Simulation summary

clean Pd(111) single-crystal surface, ordered monolayer of the thiol C12H26S (R-SH → RS* + ½ H2, R = dodecyl), 4.36 molecules per nm², 2 per cell / rev-vdW-DF2 (remark: r2SCAN+rVV10's magnetism here may be an artefact) / number of gauche torsions along the tails, Ng 0 per cell / average number of bonds to the surface 2.5 per molecule / average S(molecule)–Pd(surface) bond distance 2.39 Å
bare tetragonal SrTiO3(001), TiO2-ended, ordered monolayer of the carboxylic acid C9H18O2 (R-COOH → RCOO* + H*, R = octyl, H* on a surface anion), 4.95 molecules per nm², 3 per cell / rev-vdW-DF2 / number of gauche torsions along the tails, Ng 0 per cell / average number of bonds to the surface 1.33 per molecule / average O(molecule)–Ti(surface) bond distance 2.00 Å
clean Ir(111) single-crystal surface, ordered monolayer of the amine C4H11N (R-NH2 → RNH2*, R = butyl), 4.49 molecules per nm², 2 per cell / rev-vdW-DF2 / number of gauche torsions along the tails, Ng 0 per cell / average number of bonds to the surface 1 per molecule / average N(molecule)–Ir(surface) bond distance 2.19 Å